When a LaYIrGa(010) slab (space group Amm2) (10.4 Å slab) is calculated with BLYP, the density of states N(E) averaged over approximately EF ± 0.2 eV is 0.865 states/eV per atom. We ran EV93 on the (001) surface of Ti2TaW2Mo4 (space group C2/m) (6.7 Å film) and found that its density of states N(E) averaged over approximately EF ± 0.2 eV is 1.107 states/eV per atom. We ran r²SCAN on TiTaZnC (space group R3m) and found that its density of states N(E) averaged over approximately EF ± 0.2 eV is 0.581 states/eV per atom and its avg. Fermi velocity vF is 3.374 10⁵ m/s. We ran r²SCAN on a (001) thin film of RhPt3In (~8 Å slab cut parallel to {110} of the tetragonal parent structure, with Ga occupying the outermost In sites) and found that its density of states N(E) averaged over approximately EF ± 0.2 eV is 1.025 states/eV per atom.